{"compound": "AuRa₂O₃", "system": "thin (001)-oriented layer, about 13 Å thick (on the ordered crystal's own axes), with Ba for the outermost Ra", "method": "TM", "WF [eV]": 1.6}
{"compound": "In₃NiY₃Si₂", "space_group": "P31m", "system": "neutral vacancy on the yttrium sublattice, 27-atom cell, from the pure elements", "method": "DFT-r2SCAN", "formation enthalpy [eV]": 2.8}
{"compound": "Cs₂Sb", "space_group": "Pnma", "system": "neutral vacancy on the antimony sublattice (11-fold site), 48-atom cell, Cs-rich", "method": "r2SCAN+rVV10", "formation enthalpy [eV]": 0.3}
{"compound": "Cd₂RbCsP₂", "space_group": "P3̄m1", "system": "(112̄0) slab, 6.6 Å film", "method": "DFT-PBEsol", "E_vac − E_VBM [eV]": 3.7}
{"compound": "CuLaO₃", "space_group": "R3̄c", "method": "v2-sregTM", "density of states N(E) averaged over approximately E_F ± 0.4 eV [states/eV per atom]": 0.259}
{"compound": "Nb3Se2", "space_group": "I4/mmm", "method": "optB88-vdW", "density of states N(E) averaged over approximately E_F ± 0.2 eV [states/eV per atom]": 0.425}
{"compound": "Ta2MoN3", "space_group": "P-6m2", "system": "As substituting for N (next to 6 Ta), 1 in 12", "method": "mBEEF", "remark": "doubtful: it includes the strain energy of another functional's geometry", "energy of substitution [eV]": 5.0}
{"compound": "Bi₂UO₆", "space_group": "P3̄m1", "system": "(112̄0) slab, 5.8 Å film", "method": "DFT-r2SCAN", "E_vac − E_VBM [eV]": 6.1}
{"compound": "AgSnF6", "space_group": "P-1", "system": "neutral Ag vacancy, 32-atom cell", "method": "DFT (LDA)", "density of states N(E) averaged over approximately E_F ± 0.4 eV [states/eV per atom]": 0.468}
{"compound": "lutetium polonide", "space_group": "Fm3̄m", "system": "(110) slab, 6.5 Å film", "method": "DFT-HSE06", "WF [eV]": 3.2}
{"compound": "BiCu₂Sc₂", "space_group": "P4/mbm", "system": "(101) slab, 10.0 Å film", "method": "DFT-PBEsol", "E_surf [J m-2]": 1.3}
{"compound": "Ni₂PtCo₂", "system": "thin (101̄1)-oriented layer, about 9 Å thick (on the ordered crystal's own axes)", "method": "DFT-r2SCAN", "total magnetic moment per atom [μ_B/atom]": 1.1}